{"formula": "CuMnAsS", "sg": "Cmcm", "case": "transition: Néel", "xc": "r2SCAN fit to orders, mean field", "Néel temperature in the mean-field approximation from a fit to the energies of magnetic configurations [K]": 440}
{"formula": "RuFeBa₂O₆", "sg": "P6̄m2", "xc": "r2SCAN+U", "formation energy [eV/atom]": -2.23}
{"formula": "FeMn₃Se₅", "sg": "P1", "xc": "HSE06", "net magnetic moment μ [Bohr magnetons per atom]": 1.00}
{"formula": "TaCs₂O₂N", "sg": "Cmcm", "xc": "HSE06", "calculated bandgap [eV]": 3.70}
{"formula": "CuMn₂NaAs₂", "sg": "Pmmn", "xc": "r²SCAN", "max. atomic moment [μ_B]": 3.96, "Js [T]": 0.00, "energy gain of the FM state over the most stable alternative spin configuration [meV per magnetic atom]": -423}
{"formula": "strontium diazide", "sg": "I422", "xc": "an optimally tuned hybrid (PBE-based, with a spin-orbit correction)", "calculated lowest direct band gap minus fundamental band gap from the optimally tuned hybrid [eV]": 0.00}
{"formula": "ThCrN₂H", "sg": "P4₂/mnm", "xc": "r2SCAN+rVV10", "formation energy [eV/atom]": -1.15}
{"formula": "Ni3Fe9O16", "sg": "P2", "xc": "r2SCAN+U", "volume [Å3/atom]": 10.5}
{"formula": "PaCsSe₃", "sg": "R3̄m", "xc": "HSE06", "calculated minimum direct band gap [eV]": 1.59}
{"formula": "plutonium(III) hydride", "sg": "I4/mmm", "xc": "r²SCAN", "net magnetic moment μ [Bohr magnetons per atom]": 0.00}
{"formula": "Mo₂Ta₃Zr₆C₉", "sg": "C2/m", "xc": "r²SCAN", "density [g/cm^3]": 8.89, "decomposition energy (negative if stable) [meV per atom]": 96, "cohesion energy [eV/atom]": 7.63, "density of states at the Fermi energy [per eV per atom]": 0.28}
{"formula": "ZnLiCsCl₄", "sg": "I4̄", "xc": "r2SCANh", "calculated minimum direct band gap [eV]": 6.40, "density [g/cm^3]": 2.57, "decomposition energy (negative if stable) [meV per atom]": 17}